DFT results

Q: What does GLLB-SC give for Ga3YN4 (Pc, No. 7) (remark: doubtful)?
A: The hole conductivity effective mass (directional harmonic mean) is 0.651 mₑ.

Task: estimate the DFT (PBEsol) result for InZn2LiSe4 (I-42m, No. 121) (at p = 0.5 GPa).
Answer: hole conductivity effective mass (directional harmonic mean) 0.314 mₑ